Calculated properties

Compound  Symmetry  Case  Method  Remark  Result
TaAl3  I4/mmm  D022 structure, in compression along [001], other stresses relaxed  r2SCAN  -  true compressive stress (at 0.8% compressive strain) 2.29 GPa; true compressive stress (at 2% compressive strain) 5.85 GPa; true compressive stress (at 4% compressive strain) 12.0 GPa; true compressive stress (at 6% compressive strain) 18.3 GPa; true compressive stress (at 8% compressive strain) 24.5 GPa; true compressive stress (at 10% compressive strain) 30.2 GPa
hydroxylated m-HfO₂(1̄11) with 2.3 terminal and 2.3 bridging OH groups per nm²  -  gain peak (mostly the O-H stretch of hydrogen-bonded OH bonded to two Hf; the lower in wavenumber of 2 such) in the infrared difference spectrum (after less before, reacting groups only, field normal to the surface, 20 cm-1 line width) of the step O-H* + O-Hf(OH)3* → (O)2Hf(OH)2* + H2O (earlier: HfCl4 binds at O-H and loses Cl as HCl, then H2O replaces the grafted group's Cl with OH, releasing HCl (three times)), 1.3 nm² per periodic cell  r2SCAN+rVV10  not checked against measurements; the product may have lower forms  infrared intensity gained (per cell, as that of one line of the same height) 28 km/mol
gas-phase protolysis WH2Cp2 + CH3SH → WH2(CH3S)Cp + CpH  -  -  ωB97M-V//ωB97X-D3(BJ)  -  Eckart tunneling factor at the highest transition state (100 °C) 1; Eckart tunneling factor at the highest transition state (200 °C) 1; Eckart tunneling factor at the highest transition state (300 °C) 1; Eckart tunneling factor at the highest transition state (400 °C) 1
a-Ga-Zn-O (cation ratio Ga:Zn = 5:1)  -  O atom (neighbours Ga at 1.81 Å (which has 4 O), Ga at 1.88 Å (4 O), Ga at 1.88 Å (5 O)), pristine structure from quench run 5, 1 eV line broadening, absolute energy scale set by the measured peak of ZnO  r2SCAN with a full core hole  not checked against measurements; a learned potential made the glass  peak cross-section of the O K-edge absorption (the only peak) 1.10 Mb
amorphous InGaZnO₄ surface model (OH coverage = 6.9 nm⁻²)  -  band of the symmetric C-H stretch of CH2 bonded to C and N (2 modes per cell) at the reacting site before the step O-SiH2(NEt2)* + H2O → O-SiH2(OH)* + HNEt2 (earlier: SiH2(NEt2)2 binds at O-H and loses NEt2 as HNEt2), 1.2 nm² per periodic cell  PBEsol  not checked against measurements; one small patch, and a learned potential made the glass; rough, from few k-points  infrared intensity (per cell, summed over both in-plane directions) 47 km/mol
Pca2₁ HfO₂ with 6.25% Y on cation sites, compensated by vacancies on 1.56% of O sites  -  uniform cation-plane-crossing switching path through Pbcm (oxygen crosses), (001) film, ε_biax = 0%, one quasirandom Hf₃₀Y₂O₆₃ cell  r2SCAN+rVV10  not checked against measurements  switching barrier 166.5 meV per formula unit; energy of the reversed state relative to the start, with the dopants left in place 3.1 meV per formula unit; spontaneous polarization (half the charge switched along c) 67.5 μC/cm²
the gas-phase silylation MoO2F2 + Si2Cl6 → MoO2(SiCl3)F + SiCl3F  -  -  transition-state theory with Eckart tunneling on ωB97M-V//ωB97X-D3(BJ)  not checked against measurements  log10 of the reaction probability per collision (100 °C, high-pressure limit) -33.0; log10 of the reaction probability per collision (200 °C, high-pressure limit) -27.3; log10 of the reaction probability per collision (300 °C, high-pressure limit) -23.6; log10 of the reaction probability per collision (400 °C, high-pressure limit) -21.0
NiCp(NO) adsorbed on Al/Ni-terminated NiAl(110) precovered with 3.0 (Cp) per nm²  -  slab cell with a surface area of 1.64 nm²  rev-vdW-DF2  this method missed its lab check on clean surfaces; the clean surface's cell may differ in width  change in adsorption energy from the clean surface (positive if weaker) 0.52 eV
MoO₂Cl₂ on Si-terminated Mo₃Si(110) with 17.7 Mo atoms per nm² preadsorbed  -  slab cell with a surface area of 1.35 nm²  RPBE//rev-vdW-DF2  the same calculation in rev-vdW-DF2 missed its lab check on clean surfaces; an adsorbed state may be short-lived; it may split as it lands  adsorption energy (negative if bound) -5.58 eV
gaseous Y(iPr)Cl2⁺  -  doublet, cation of: dichloro(isopropyl)yttrium  ωB97X-D3(BJ)  -  Y-C distance (center to ligand) 2.534 Å; Y-Cl distance (center to ligand) 2.384 Å; smallest C-Y-Cl angle 112 degrees; largest C-Y-Cl angle 117 degrees; Cl-Y-Cl angle 121 degrees
aqueous-phase reaction Ga(NH₂)₂(NH₃)-NHGa(NH₂)₂(NH₃) + H₂O₂ breaking the Ga-N bond but not the O-O bond of H₂O₂ (cluster model of GaN)  -  with 3 extra explicit water molecules and 1 M etchant, route where the new group first attaches to the metal  ωB97M-V/C-PCM//B3LYP-D4  this method missed its lab check; the change with temperature is unreliable; the metal has fewer neighbors than in many solids, so may react far more easily than its film; the metal may hold too few waters; ωB97M-V's barriers on metals are below measured ones; forms with a further bridge, which can be much lower, were left out  log10 of the Eyring rate per bond in s⁻¹ (80 °C, 1 mol/L of etchant) 7.2
initially bare 4H-SiC(112̄0) after adsorption of 18.6 Cl per nm²  -  reaction HCl(g) → Cl(surface) + 1/2 H2(g), 1.07 nm² slab cell  rev-vdW-DF2//r2SCAN+rVV10  r2SCAN+rVV10 missed its lab check on metals; a rebuilt layer, which a real surface needn't reach  mean reaction energy (from zero up to this coverage) -0.59 eV
t-PbTiO₃(001) (space group P4mm) between Co-terminated CoAl(001) electrodes in short circuit  -  16-cation-plane film, TiO₂-terminated at the bottom and PbO-terminated at the top, CoAl (CsCl type) strained to the film in-plane lattice, sharp interfaces, single domain  r2SCAN+rVV10  not checked against measurements; carriers spilled into the film in r2SCAN+rVV10, so barriers and fields reflect a pinned band edge, not the interface; sensitive to spin  difference between the polarities in the two interfaces' mean electron barrier (polarized up minus down) 0.22 eV
unsaturated bond on a Si atom bonded to three C atoms, close to the interface of Al₂O₃ on 4H-SiC(0001)  -  0.8 Å into the 4H-SiC from interface 1, the Si face, (0001), of 4H-SiC against Al2O3, total charge 0, reaction: Si• + NH3 → Si-NH2 + H  HISS  one path at one site in one model; an end point may not be fully relaxed; more than one step, with one saddle converged; the path dips below its start; not checked against measurements  forward barrier 1.00 eV
zinc-blende GaP  F-43m  Cd on Ga's site next to a vacancy of Ga, charge -2, atom: Ga with 4 P at 2.36 to 2.63 Å, 3.5 Å from the defect  r2SCAN ΔSCF  such values missed their lab check, which had only other elements; one k-point can split like atoms by about 0.3 eV  core-level Ga 2p binding-energy shift (relative to the perfect crystal) -0.20 eV; initial-state part of the Ga 2p shift (relative to the perfect crystal) -0.14 eV; final-state (screening) part of the Ga 2p shift (relative to the perfect crystal) -0.06 eV
a-In–Ga–Zn–O with cation ratio In:Ga:Zn = 5:1:3  -  O atom (bonded to 1 Ga and 2 Zn; 3.95 Å from the defect) at two interstitial H from a split H2 (charge 0; as one H on metal and a hydroxyl; the metals nearest to either H are Zn at 1.7 Å, Zn at 2.0 Å, In at 2.5 Å, In at 2.6 Å and In at 2.6 Å)  r2SCAN  such values missed their lab check; a learned potential made the glass  quadrupole coupling C_Q of ¹⁷O 3.10 MHz; field-gradient asymmetry η 0.70
hydroxylated monoclinic ZrO₂(1̄11) surface (4.5 bridging OH/nm²)  -  surface O atom (bonded to Zr, and to Al of the adsorbate; accepting an H bond from O; 0.3 Å above the adsorbate-free surface's top heavy atom) beside the adsorbed product of the step O-H* + AlMe2Cl → O-AlMeCl* + CH4, surface coverage 0.75 nm⁻²  r2SCAN ΔSCF on r2SCAN+rVV10 geometries  its lab check passed, but had no case like this; the product may have lower forms  core-level O 1s binding energy (from the vacuum level of the adsorbate-free surface, calibrated to one measured line) 534.09 eV; core-level O 1s binding-energy shift (relative to the substrate's own line) -0.57 eV; initial-state part of the O 1s shift (relative to the substrate's own line) -0.99 eV; final-state (screening) part of the O 1s shift (relative to the substrate's own line) 0.42 eV
IrAl  Pm3̄m, cubic  bound He–vacancy pair, with the vacancy on the Al site,, helium with 8 Ir and 6 Al in its coordination shell  r2SCAN+rVV10 on rescaled r2SCAN geometries  not checked against measurements; the real crystal is probably full of vacancies, unlike this ideal one  binding energy of interstitial He to the vacancy (positive if they attract, without zero-point energy) 4.33 eV; binding energy of interstitial He to the vacancy (positive if they attract, with zero-point energy from r2SCAN) 4.37 eV
zinc(II) oxide  -  Al incorporated on the Zn sublattice (AlZn), charge state +1, C_3v symmetry  PBEsol at r2SCAN's lattice  -  mean distance from Al to 4 O neighbours (for the defect's Al) 1.803 Å
wet-chemical scission of the germanium silicate model compound GeF₃–OSi(OH)₃ at its Ge–O bond by aqueous H₂O₂ along a pathway that conserves the O–O bond  -  associative pathway, 3 additional explicit waters, etchant concentration 1 mol/L  ωB97M-V/C-PCM//B3LYP-D4  this method missed its lab check; the change with temperature is unreliable; counts from a minimum that may not be reached  log10 of the Eyring rate per bond in s⁻¹ (80 °C, 1 mol/L of etchant) 5.6
Si(100)-(2×1), with one H on each dimer atom  -  reaction Si-H* + Sb(OEt)3 → Si-Sb(OEt)2* + EtOH (ligand exchange on a hydrogen-ended surface), 1.18 nm² cell  RPBE//r2SCAN+rVV10  not checked against measurements; includes a rearrangement after desorption  overall barrier (largest rise from any state to a later one, desorption included) 1.43 eV
a-In-Zn-O (cation ratio In:Zn = 5:1)  -  In atom (bonded to 6 O and 1 H; to 6 O without the defect; 1.98 Å from the defect) at interstitial H (charge -1; as H on metal; nearest metals In at 1.9 Å, In at 2.0 Å, In at 2.9 Å, Zn at 3.1 Å and Zn at 3.4 Å)  HSE06 on r2SCAN geometries  such values missed their lab check, which had only other elements; a learned potential made the glass; usually not the lowest form at this charge  quadrupole coupling C_Q of ¹¹⁵In -175 MHz
INT2 of the aqueous H₂O₂ oxidation of the Ge-Si bond in the Ge(SiH₃)₂(OH)-SiH₃ cluster model of SiGe  -  3 further explicit waters, etchant at 1 mol/L, multistep oxidation; at this point: with the bond whole  ωB97M-V/SMD//B3LYP-D4  -  Ge-Si Wiberg bond order (bond to the leaving group) 0.34; intrinsic atomic orbital charge on the central Ge 0.02 e; intrinsic atomic orbital charge on the leaving Si 0.87 e
near-interface interstitial H atom in the pseudomorphic Al₀.₅Ga₀.₅N-on-GaN(0001) stack  -  2.4 Å into the Al0.5Ga0.5N from interface 1, the Ga face, (0001), of GaN against Al0.5Ga0.5N, bonded to 1 N at charge +1, bonded to 1 Al + 2 Ga at charge -1, Fermi level at the VBM of GaN, against H2 molecules  r2SCAN  one site in one model; not checked against measurements  formation energy (charge +1) 0.05 eV; formation energy (charge 0) 2.90 eV; formation energy (charge -1) 4.24 eV
gaseous CF3CH=CHCF3  -  name: (E)-1,1,1,4,4,4-hexafluoro-2-butene  G0W0@ωB97X-D3(BJ)//ωB97X-D3(BJ)  -  binding energy of occupied level 1 (counted from the highest, with levels of like energy grouped) 12.1 eV; binding energy of occupied level 2 (counted from the highest, with levels of like energy grouped) 14.0 eV; binding energy of occupied level 3 (counted from the highest, with levels of like energy grouped) 15.4 eV; binding energy of occupied level 4 (counted from the highest, with levels of like energy grouped) 15.6 eV; binding energy of occupied level 5 (counted from the highest, with levels of like energy grouped) 15.9 eV; binding energy of occupied level 6 (counted from the highest, with levels of like energy grouped) 16.2 eV
α-cristobalite SiO2(101) with 4.9 single silanols per nm²  -  band of the O-H stretch of weakly hydrogen-bonded OH bonded to Si (the lower in wavenumber of 2 such; 2 modes per cell) at the reacting site after the step Zn-O-H* + HfCl4 → Zn-O-HfCl3* + HCl (earlier: ZnMe2 binds at O-H and loses Me as CH4, then H2O replaces the grafted group's Me with OH, releasing CH4), 1.6 nm² cell  r2SCAN+rVV10  such values missed their lab check in r2SCAN+rVV10; the product may have lower forms  harmonic wavenumber (intensity-weighted mean) 3700 cm-1; harmonic wavenumber with D in place of H 2695 cm-1
the aqueous oxidation of the Si-H bond of Si(OH)-H on an edge of a ten-atom cage cut from silicon and capped with H, as on a (100) face (a cluster model of silicon) by ClO⁻  -  3 further explicit waters, etchant at 1 mol/L, multistep oxidation  r2SCAN-D4/SMD//B3LYP-D4  this method missed its lab check; only the oxidant's O transfer was searched, and its Cl transfer may be much faster  Gibbs energy barrier at 25 °C (largest rise from the reactants or any minimum reached first) 30.9 kJ/mol; log10 of the Eyring rate per bond in s⁻¹ (25 °C, 1 mol/L of etchant) 7.4
HfO₂:(Sc,V) in the polar Pca2₁ phase, on 6.25% and 6.25% of cation sites respectively  -  σ = 0, one Hf₂₈Sc₂V₂O₆₄ SQS supercell, coherent polarization reversal with polar/spacer layer exchange  LDA  not checked against measurements  energy of the reversed state relative to the start, with the dopants left in place 0.4 meV per formula unit; spontaneous polarization (half the charge switched along c) 54.9 μC/cm²
amorphous Ga₂O₃  -  O atom (bonded to 3 Ga; 2.73 Å from the defect) at an O vacancy (charge +2; the missing O was bonded to 3 Ga; nearest metals Ga at 1.9 Å, Ga at 1.9 Å, Ga at 2.0 Å, Ga at 3.1 Å and Ga at 3.2 Å)  HSE06 on r2SCAN geometries  such values missed their lab check; a learned potential made the glass  quadrupole coupling C_Q of ¹⁷O 6.40 MHz
CH₃CHCHC(ads) → CH₂CHCHC(ads) + H(ads) on hexagonal MoSi₂(101̄1) (Si termination)  -  -  rev-vdW-DF2  this method missed its lab check  activation barrier from the adsorbed reactant 1.31 eV
bilayer of WSiGeN4 (N-Ge-N-W-N-Si-N from the bottom) on WSiGeN4 (N-Si-N-W-N-Ge-N from the bottom) in AbBcBbA BaAcAaB stacking  -  bottom-up stacking notation, uppercase anions  optB86b-vdW  not checked against measurements  valence band maximum relative to the vacuum above -5.041 eV; conduction band minimum relative to the vacuum above -3.497 eV
sulfur substituted on the Cu sublattice at the symmetric (112)[11̄0] tilt grain boundary in θ-CuAl₂  -  1.21 solutes per nm² of boundary  r2SCAN + Landauer transport  this method missed its lab check on pure metals' clean boundaries; may include another fault beside the boundary; a lower structure may exist; may not be converged  specific resistance added to the clean boundary's 0.224 fΩ m²; specific resistance 0.812 fΩ m²; mean electron reflection probability 44.7 %; Landauer conductance per area 0.5501 ×10¹⁵ S/m²